First-principles data

r2SCAN+rVV10 predicts that an O atom (bonded to H and C, and to Hf of the surface; donating an H bond to O) of intact adsorbed EtOH on hydroxylated monoclinic HfO2(001), with 7.6 bridging OH per nm² (coverage 0.95 per nm²) has a length of the O–H bond of 0.99 Å, a length of the O–C bond of 1.45 Å, a r(O_ads–Hf_surf) of 2.35 Å, a H···O distance of the donated hydrogen bond of 1.90 Å and a vertical position with respect to the top non-H surface atom prior to adsorption of 0.8 Å.

r2SCAN+rVV10 gives a surface O atom (bonded to H and Si, and to Ga of the adsorbate; donating an H bond to O; 0.1 Å below the adsorbate-free surface's top heavy atom) beside the adsorbed product of the step O-GaCl2* + Sb(SiMe3)3 → O-GaCl(Sb(SiMe3)2)* + SiMe3Cl (earlier: GaCl3 monomer binds at O-H and loses Cl as HCl) on α-cristobalite SiO2(101) surface with 4.9 single silanol groups per nm² (surface coverage 0.61 nm⁻²) (remark: the product may have lower forms) a length of the O–H bond of 0.98 Å, a length of the O–Si bond of 1.68 Å, an O–Ga(ads) bond length of 2.13 Å and a H···O distance of the donated hydrogen bond of 2.13 Å.